Computed values

Task: estimate the r2SCAN+rVV10 result for polar Pca2₁ HfO2 containing Ca on 3.12% of cation sites together with compensating O-site vacancies on 1.56% of O sites ((111) film, +3% biaxial strain, Hf31CaO63 SQS cell, single domain, axis 1 = long axis, axis 3 ∥ P (fluorite reference)) (remark: not checked against measurements; functionals disagree widely).
Answer: piezoelectric stress constant e33 -1.42 C/m2

Q: What does r2SCAN+rVV10 give for a Si dangling bond (backed by three Si, a centre of the Pb family) near the interface of SiO2 layer on Si0.75Ge0.25(110) strained to match silicon in-plane (0.9 Å into the Si0.75Ge0.25 from interface 1, total charge 0, reaction: Si• + H2O → Si-OH + H) (remark: one path at one site in one model; the bonds that change differ from those named; the released atom ends up bonded, not free; not checked against measurements)?
A: The E_TS − E(DB⁰) − E(H2O, gas) is 0.43 eV and the final-state energy relative to the isolated neutral dangling bond and gas-phase H2O is -0.33 eV.

Task: estimate the PBEsol result for a single Cu adatom at a close-packed Cu(100) step with Bi occupying half of the edge sites in alternation (remark: the same calculation in r2SCAN+rVV10 missed its lab check on barriers; the adatom is metastable, as it's lower once it enters or rearranges the surface; it may sink or react before it hops; the added element's arrangement is assumed).
Answer: migration barrier on the upper terrace, by hopping 0.631 eV, migration barrier along the step bottom, by hopping 0.486 eV, energy barrier for an adatom at the upper step edge to hop down to the lower terrace 0.872 eV, Ehrlich–Schwöbel barrier via hopping (saddle-point energy at the step minus that on the terrace) 0.525 eV, interlayer diffusion barrier by the exchange (push-out) mechanism, from the upper step edge 0.027 eV and additional step-edge barrier for exchange descent, taken as descent saddle energy minus terrace saddle energy -0.320 eV

Task: estimate the B2GP-PLYP-D3(BJ)//ωB97X-D3(BJ) result for the gas-phase ion-pair formation e⁻ + ZnHEt → ZnH⁻ + C2H5⁺ + e⁻ (remark: not checked against measurements).
Answer: thermodynamic threshold (T = 0 K) 10.18 eV

Task: estimate the r2SCAN+rVV10 result for B-substituted wurtzite Al0.67Sc0.33N (12.5% cation-site substitution) (stress-free, one Al26Sc16B6N48 SQS, homogeneous ferroelectric reversal along the path through the layered-hexagonal nonpolar reference) (remark: not checked against measurements).
Answer: ΔE_sw (switching barrier) 166.8 meV per formula unit and reaction energy of polarization switching, E_final − E_initial, without dopant rearrangement 56.3 meV per formula unit

Q: What does LAK on r2SCAN geometries give for an O atom (bonded to 4 Zn; 2.08 Å from the defect) at interstitial H (charge +1; as a hydroxyl; nearest metals Zn at 2.3 Å, Zn at 2.4 Å, Zn at 2.5 Å, Zn at 2.6 Å and In at 2.7 Å) in amorphous oxide with a metal composition of In:Ga:Zn = 1:1:4 (remark: such values missed their lab check; a learned potential made the glass)?
A: The ¹⁷O quadrupolar coupling constant C_Q is 1.76 MHz.

Task: estimate the r2SCAN with HSE06 band edges result for S on the F site (S_F) in CaF2 (calcium fluoride) (No. 225) (remark: an unsure finite-size correction; a charge may not be stable; the host's gap may be too narrow; this method missed its lab check).
Answer: E(3+/2+) - E_VBM 2.44 eV and E_CBM - E(3+/2+) 7.01 eV

Task: estimate the r2SCAN result for an In atom (neighbours O at 2.06, 2.08, 2.15 and 2.27 Å; nearest metal Ga at 3.08 Å; 1.99 Å from the defect) with the most spin in its sphere at an O vacancy (charge +1; the missing O was bonded to 2 In, 1 Ga and 1 Zn; nearest metals In at 2.0 Å, Zn at 2.2 Å, Ga at 2.3 Å, In at 2.8 Å and Zn at 3.2 Å) in am-InGaZnO4 (remark: not checked against measurements; a learned potential made the glass; it may ionize in a larger cell; this method's Ga and In couplings were 30 to 70% too small in two measured radicals; the isotropic part lacks core polarization; this form is never the stable one in HSE06).
Answer: isotropic hyperfine parameter a for In-115 3032 MHz, weakest principal hyperfine coupling to the indium-115 nucleus 2963 MHz, principal ¹¹⁵In hyperfine coupling constant of intermediate magnitude 2966 MHz and largest-magnitude principal value of the ¹¹⁵In hyperfine tensor 3165 MHz

Task: estimate the ωB97M-V//ωB97X-D3(BJ) result for dissociative ionization of gaseous TaCl5(NH3) to TaCl5⁺ + NH3 + 2e⁻ by electron impact (remark: not checked against measurements).
Answer: thermodynamic threshold (T = 0 K) 11.51 eV

Q: What does vdW-DF2 give for AlCl3 adsorbed on bare Ti-terminated TiN(111) (molecularly adsorbed at 1.08 per nm²) (remark: the same calculation in r2SCAN+rVV10 missed its lab check; counts from the monomer, though the vapour can be largely dimers; at best metastable, as a reacted form is lower in r2SCAN+rVV10)?
A: The ΔE_ads (negative means binding) is -2.31 eV.

Q: What does HSE06 on r2SCAN geometries give for an In atom (neighbours O at 2.07, 2.10, 2.10, 2.29, 2.32 and 2.55 Å; nearest metal Ga at 3.18 Å; 4.02 Å from the defect) at an O vacancy (charge +1; the missing O was bonded to 3 Ga; nearest metals Ga at 1.8 Å, Ga at 2.0 Å, Ga at 2.5 Å, In at 3.4 Å and Ga at 3.9 Å) in amorphous In-Ga mixed oxide with a molar In-to-Ga ratio of 1:1 (remark: a learned potential made the glass; it may ionize in a larger cell; this form is never the stable one in HSE06)?
A: The l = 0 component of the spin population in the atom's PAW augmentation sphere is 0.006 electrons, the l = 1 projected spin population in the atom's PAW augmentation sphere is 0.004 electrons and the n_d↑ − n_d↓ in the atom's PAW sphere is 0.001 electrons.

Task: estimate the PBEsol result for Pd at the (10-12)[1-210] symmetric tilt grain boundary in hcp Ru (one solute atom per 0.69 nm²) (remark: only its sign in r2SCAN was checked against measurements).
Answer: change in ideal work of separation per segregant atom, Rice-Wang thermodynamic model, segregant at its most favourable site on either fracture surface (negative if embrittling) -0.89 eV

Task: estimate the LAK result for Al2Si2Sr (No. 164) (at the r2SCAN equilibrium geometry) (remark: its Fermi surface is small, so slight doping could change this greatly).
Answer: ρ₀λ product along a (constant mean free path approximation) 826 ×10⁻¹⁶ Ω m², ρ₀λ product along c (constant mean free path approximation) 2200 ×10⁻¹⁶ Ω m² and resistivity times electron mean free path (same λ for all states, from the directional mean of the conductivity) 1040 ×10⁻¹⁶ Ω m²

Task: estimate the B2GP-PLYP-D3(BJ)//ωB97X-D3(BJ) result for the gas-phase dissociative electron attachment e⁻ + B(allyl)Cl2 → BCl2⁻ + allyl (remark: not checked against measurements).
Answer: thermodynamic threshold (T = 0 K) 2.55 eV

Q: What does CCSD(T)//PBE0-D3(BJ) give for the gas-phase reaction PtCl2 → PtCl + Cl (remark: not checked against measurements; the program warned about an electronic state; spin-orbit coupling is treated only roughly)?
A: The enthalpy of reaction at 298 K is 342.4 kJ mol⁻¹.

Task: estimate the PBEsol + Boltzmann transport with a constant relaxation time result for InS2Ta (No. 187) (at the r2SCAN equilibrium geometry) (remark: the same calculation in r2SCAN missed its lab check on Hall coefficients for a constant mean free path; a component's sign depends on the scattering that is assumed; so anisotropic that a polycrystal's value can lie far from the mean).
Answer: ordinary R_H (B ∥ a, B → 0, 295 K) 3.82 ×10⁻¹⁰ m³/C, low-field ordinary R_H (295 K, H ∥ c) 0.003 ×10⁻¹⁰ m³/C and ordinary Hall coefficient R_0 in the weak-field limit at 295 K, averaged over directions (negative for electron-like carriers) 2.55 ×10⁻¹⁰ m³/C

Task: estimate the PBEsol result for polar Pca2₁ ZrO2 containing Al on 6.25% of cation sites together with compensating O-site vacancies on 1.56% of O sites ((111) film, 0% biaxial strain, Zr30Al2O63 SQS cell, single domain, axis 1 = long axis, axis 3 ∥ P (fluorite reference)) (remark: not checked against measurements).
Answer: elastic stiffness coefficient c11 (Voigt notation) 306 GPa, elastic stiffness coefficient c22 (Voigt notation) 365 GPa, elastic stiffness coefficient c33 (Voigt notation) 372 GPa, elastic stiffness coefficient c23 (Voigt notation) 127 GPa, elastic stiffness coefficient c13 (Voigt notation) 98 GPa and elastic stiffness coefficient c12 (Voigt notation) 123 GPa

Task: estimate the r2SCAN result for interstitial H in a stack of orthorhombic Hf0.5Zr0.5O2 between TiN(111) electrodes with 5.6 more O per nm² (N = 6.3×10¹³ cm⁻², inside the electrode at 2.6 Å from interface 1) (remark: one site in one model).
Answer: d(H–Ti), shortest bond of the H atom 1.74 Å and hydrogen Bader charge -0.42 e

Task: estimate the scalar-relativistic r2SCAN result for a pair of neutral Br and La atoms in vacuum (for the lowest state found, signed by the polarity of the lanthanum end).
Answer: electric dipole moment μ(r = 2.2 Å) 2.27 D and electric dipole moment μ(r = 2.4 Å) 3.10 D

Q: What does r2SCAN+rVV10//rev-vdW-DF2 give for the reaction MoCp(CO)2* → Mo(CO)2* + (Cp)* on Mo(111) (remark: this method puts whole depositions too far uphill)?
A: The reaction energy at infinite separation of the adsorbed species is 0.07 eV.

Task: estimate the a collision-limit estimate on ωB97M(2)//PBE0-D3(BJ) with Lindemann falloff result for the gas-phase reaction CH2C(NH2)NH2 → CH2C(NH)NH2 + H (remark: not checked against measurements).
Answer: log10 of the upper-bound rate coefficient in s⁻¹ (300 °C, 100 Pa N2 buffer gas) -15.8

Task: estimate the HSE06 on r2SCAN geometries result for an O atom (neighbours Ga at 1.82 Å (which has 3 O), Zn at 1.97 Å (5 O), In at 2.04 Å (5 O); 3.41 Å from the defect) at an O vacancy holding one H (charge 0; as H on metal; the missing O was bonded to 1 In, 2 Ga and 1 Zn; nearest metals Ga at 1.7 Å, Ga at 1.9 Å, Zn at 1.9 Å, In at 2.6 Å and Ga at 3.2 Å) in amorphous oxide with a metal composition of In:Ga:Zn = 1:3:6 (remark: not checked against measurements; a learned potential made the glass; this form is never the stable one in HSE06).
Answer: Fermi contact coupling A_iso of ¹⁷O -25.3 MHz, principal ¹⁷O hyperfine coupling constant of smallest magnitude -13.5 MHz, principal ¹⁷O HFCC (middle in magnitude) -14.2 MHz and principal ¹⁷O hyperfine coupling constant of largest magnitude -48.4 MHz

Task: estimate the r2SCAN+rVV10 result for Cl/GaAs(110) with 11.8 Cl atoms nm⁻² adsorbed on the originally clean surface (simulation cell with a 1.35 nm² cross-section parallel to the surface) (remark: a rebuilt layer, which a real surface needn't reach; this method missed its lab check on level shifts).
Answer: valence band maximum of the slab relative to vacuum -6.30 eV and E_CBM − E_vac of the slab -5.19 eV

Q: What does PBE0-D3(BJ)//ωB97X-D3(BJ) give for the reactant complex of the gas-phase abstraction Ni(dmap)2 + H → Ni(CH3N(CH3)CHCH(CH3)O)(dmap) + H2 (doublet; dmap: 1-dimethylamino-2-propoxide) (remark: not checked against measurements)?
A: The ΔH_298 with respect to the isolated reactants is -82.4 kJ mol⁻¹.

Q: What does scalar-relativistic LDA give for a pair of neutral Ge and As atoms in vacuum (lowest potential curve found, separated-atom asymptote set to zero) (remark: not checked against measurements)?
A: The potential energy of interaction with the atoms 0.6 Å apart is 928.8 eV, the potential energy of interaction with the atoms 0.7 Å apart is 538.3 eV, the potential energy of interaction with the atoms 0.8 Å apart is 301.4 eV, the potential energy of interaction with the atoms 0.9 Å apart is 175.4 eV, the potential energy of interaction with the atoms 1 Å apart is 106.0 eV and the potential energy of interaction with the atoms 1.1 Å apart is 65.53 eV.

Q: What does rev-vdW-DF2 give for Cu in place of one Nb atom 4.1 Å below the Si-terminated NbSi2(10-12) surface (remark: this method missed its lab check on pure metals)?
A: The Cu_Nb defect formation energy with chemical potentials from solid Cu and solid Nb is 3.32 eV.

Q: What does PBEsol ΔSCF on r2SCAN+rVV10 geometries give for an O atom (in C9H17HfN2O3; bonded to 2 O) of the adsorbed product of the step O-Hf(C5H5)(NMe2)2* + O3 → O-Hf(NMe2)2(C5H5O3)* (earlier: HfCp(NMe2)3 binds at O-H and loses NMe2 as HNMe2) on α-cristobalite SiO2(101) with 4.9 single silanols per nm² (coverage 0.61 per nm²) (remark: not checked against measurements; the product may have lower forms; less sure, as electrons probably drifted into a level that the hole pulls down)?
A: The core-level O 1s binding-energy shift (relative to O bonded to 2 O in gaseous O3) is -7.29 eV.

Task: estimate the r2SCAN+rVV10 result for the etch step (*Si)SiF3 + F(g) → *Si• + SiF4(g) (F• breaking the last Si-Si back bond; once the site has reacted with 2 HF) on Si(100)-(2×1), with one H on each dimer atom (1.18 nm² cell).
Answer: zero-point energy correction to the reaction energy, from separated reactants to separated products 0.05 eV

Task: estimate the RPBE//rev-vdW-DF2 result for the reaction 4 RuAl(s) + RuH2(PF3)4(g) → 4 AlF3(s) + Ru2P(s) + 3 RuP(s) + H2(g) (remark: this method missed its lab check, putting depositions too far uphill).
Answer: electronic contribution to the reaction energy -14.56 eV, Gibbs free energy of reaction at 200 °C and 1 bar partial pressure of each gas -13.59 eV, Gibbs free energy of reaction at 300 °C and 1 bar partial pressure of each gas -13.39 eV and Gibbs free energy of reaction at 400 °C and 1 bar partial pressure of each gas -13.18 eV

Task: estimate the rev-vdW-DF2 result for the band of the N-H stretch of hydrogen-bonded NH2 bonded to two Si (the higher in wavenumber of 2 such; one mode per cell) at the reacting site after the step N-H* + MoF6 → N-MoF5* + HF on NH2/NH-terminated β-Si3N4(0001) (6.0 NH2 nm⁻², 6.0 NH nm⁻²) (cell covering 1.5 square nanometres) (remark: the product may have lower forms).
Answer: mean bond length ⟨r⟩ of the stretching bonds 1.056 Å

Task: estimate the LAK result for As7Re3 (No. 229) (at the r2SCAN equilibrium geometry).
Answer: ρ₀ × λ, isotropic constant electron mean free path 42.2 ×10⁻¹⁶ Ω m²

Q: What does rev-vdW-DF2//r2SCAN+rVV10 give for the reaction [C4H10O3P]H* + MoO2Cl2 → [C4H10O3P]MoOCl2(OH)* at a full inhibitor layer of butylphosphonic acid (bound by BuPO3H2 → PC4H10O3* + ½ H2; 5.4 per nm²) on W (110), bare (cell footprint 1.48 nm²) (remark: not checked against measurements)?
A: The energy of the transition state with respect to the separated reactants is 0.03 eV and the reaction energy with the products still adsorbed, referenced to the separated reactants is -0.18 eV.